Task: estimate the hybrid DFT (HSE06) result for a Si atom (bonded to 3 C at 1.80 Å; 0.0 Å from the defect's centre; 0.6 Å into the 4H-SiC from the interface) at a Si dangling bond (backed by three C) (charge +1; 0.6 Å into the 4H-SiC from the interface) in a stack of SiO2/4H-SiC(1-100) (remark: one small model of the interface).
Answer: ground-state IAO charge of Si 1.21 e

Q: What does HSE06 ΔSCF on r2SCAN geometries give for a Zn atom (neighbours O at 1.83, 1.85 and 2.01 Å; nearest metal In at 2.82 Å; 3.11 Å from the defect) at interstitial H (charge +1; as a hydroxyl; nearest metals Zn at 2.5 Å, In at 2.6 Å, In at 2.7 Å, In at 3.1 Å and Zn at 3.1 Å) in amorphous In-Zn mixed oxide with a molar In-to-Zn ratio of 2:1 (remark: not checked against measurements; a learned potential made the glass; includes a lasting rearrangement of the glass; without the cell's charged background, about 0.2 eV higher per unit of positive charge)?
A: The Zn 2p core-level binding energy shift relative to the Zn average in the defect-free film is 0.77 eV.

Q: What does hybrid DFT (HSE06) give for C replacing Si adjacent to an interstitial Li atom (C_Si–Li_i) in alpha-quartz SiO2 (in its lowest form at each charge) (remark: the supercell may bias an open shell's anisotropy; not checked against measurements)?
A: The thermodynamic transition level ε(0/-1) relative to the valence band maximum at a hydrostatic volumetric strain of -1.5% is 5.762 eV, the thermodynamic transition level ε(0/-1) relative to the valence band maximum at a hydrostatic volumetric strain of +1.5% is 5.642 eV, the Fermi level above E_V at which the stable charge state changes between 0 and -1, with -2% biaxial strain in the (001) plane is 5.976 eV, the Fermi level above E_V at which the stable charge state changes between 0 and -1, with +2% biaxial strain in the (001) plane is 5.464 eV, the (0/-1) charge transition level above the VBM at -1% strain under uniaxial stress along [100], most favorable defect orientation is 5.753 eV and the (0/-1) charge transition level above the VBM at +1% strain under uniaxial stress along [100], most favorable defect orientation is 5.643 eV.

Task: estimate the HSE06 on r2SCAN geometries result for an O atom (neighbours Ga at 1.96 Å (which has 4 O), In at 2.07 Å (5 O), In at 2.08 Å (5 O); 3.62 Å from the defect) at interstitial H (charge -1; as H on metal; nearest metals Ga at 1.7 Å, In at 2.3 Å, Ga at 2.9 Å, Ga at 3.2 Å and In at 3.3 Å) in amorphous In-Ga mixed oxide with a molar In-to-Ga ratio of 3:1 (remark: such values missed their lab check; a learned potential made the glass; usually not the lowest form at this charge; the sign means little, as η is near 1).
Answer: ¹⁷O quadrupole coupling constant (C_Q) 3.43 MHz and EFG asymmetry parameter η 0.95

Task: estimate the r2SCAN on r2SCAN+rVV10 geometries result for reacted CHF3 (split into CHF (on N) and 2 × F (on Si)) on clean β-Si3N4(0001) slab (coverage 0.67 per nm²) (remark: the surface is metastable, as it has a lower form; other products may be lower).
Answer: vacuum level (VL) shift due to the adsorbate, referenced to the adsorbate-free surface -0.01 eV

Task: estimate the harmonic transition-state theory on optB88-vdW//rev-vdW-DF2 result for the reaction RhO(MeCp)* → RhO* + (MeCp)* on Rh(100) (remark: the same calculation in rev-vdW-DF2 missed its lab check on barriers).
Answer: common logarithm of the rate constant of the back reaction in s⁻¹ per site, at 300 °C and unit coverages 5.4

Task: estimate the r2SCAN+rVV10 result for a slab model of the orthorhombic Pca21 ZrO2 (001) surface (free-standing, 6 cation layers) (polar axis c, 1×2 cell, with 2 × (OH⁻ added on the positive face and H⁺ added on the negative face), doped with 1 La for Zr and 1 interstitial H per 53 Å² cell, dopants in the outermost cation layer at the polarization's positive face) (remark: not checked against measurements).
Answer: average bond-vector change from doping in cation layer 1, counting from the positively polarized face 0.32 Å, average bond-vector change from doping in cation layer 2, counting from the positively polarized face 0.16 Å, average bond-vector change from doping in cation layer 3, counting from the positively polarized face 0.05 Å, average bond-vector change from doping in cation layer 4, counting from the positively polarized face 0.02 Å, average bond-vector change from doping in cation layer 5, counting from the positively polarized face 0.01 Å and average bond-vector change from doping in cation layer 6, counting from the positively polarized face 0.00 Å

Q: What does HISS give for N on O's site near the interface of SiO2 on the polar faces of GaN (1.3 Å into the amorphous SiO2 from interface 1, the Ga face, (0001), of GaN against SiO2, at a site bonded to 1 Ga + 1 Si) (remark: one site in one model; includes a wider rearrangement of the stack; not converged with the cell's size; the same calculation in HSE06 missed its lab check)?
A: The disproportionation energy U_eff for 2 D^q → D^(q+1) + D^(q−1), q = +2 is -1.04 eV.

Task: estimate the rev-vdW-DF2 result for Ni(iPr-dad)2 adsorbed on Ni/Si-terminated NiSi(010) (axes b < a < c) (iPr-dad: 1,4-diisopropyl-1,4-diazabutadiene) (remark: this method missed its lab check).
Answer: E_ad (negative = bound) -3.34 eV and reaction energy to form it from solid nickel and gaseous CH4, NH3 and H2 12.41 eV

Q: What does hybrid DFT (HSE06) give for W on C's site in 4H-SiC (P63mc) (4H polytype, hexagonal (h) C site, charge +2, W relaxed off the site, like an interstitial beside a vacancy) (remark: from a small supercell, whose images affect the defect strongly)?
A: The shortest W–Si distance among the neighbors of W and of its initial site is 2.20 Å, the radial force constant for the shortest W–Si contact (counting Si atoms neighbouring W or its unrelaxed site) is 22.1 eV/Å², the d(W–C) for the 2 closest C neighboring W or its starting site is 2.22 Å, the longitudinal force constant between W and each of the 2 nearest C atoms neighboring it or its starting site is 10.9 eV/Å², the interatomic distance from W to each of its 2nd to 3rd nearest Si among the neighbours of W and of its original site is 2.31 Å and the W–Si bond-stretching force constant k (2nd–3rd closest Si among the neighbours of W and of its original site) is 14.3 eV/Å².

Task: estimate the r2SCAN+rVV10 result for the reaction Hf-O + NH3 → Hf-NH2 + H-O of one molecule with one Hf-O bond in a-HfAl2O5 (at one 2.12 Å bond picked as typical, with the attacked Hf bonded to 6 O, and the leaving O to 2 Al and 1 Hf at angles of 117° and 132° to the bond, in the product) (remark: a learned potential made the glass; other bonds change too; the attacked bond doesn't fully break).
Answer: separation between the Hf under attack and the departing O 2.17 Å, distance of the molecule's nitrogen atom from the attacked hafnium atom 2.36 Å, r(N_mol···H_transferred) 3.34 Å and interatomic distance between the departing O and the migrating H 0.97 Å

Task: estimate the DFT (PBEsol) result for BaTiO3 perovskite with 1 Ba→K and 1 Ti→Nb substitutions per 8 formula units (one quasi-random cell, stress-free, space group Cm) (remark: not checked against measurements).
Answer: lowest optical phonon frequency at q = 0 (40-atom cell, no non-analytic correction) 96 1/cm and highest optical phonon frequency at q = 0 (40-atom cell, no non-analytical correction) 797 1/cm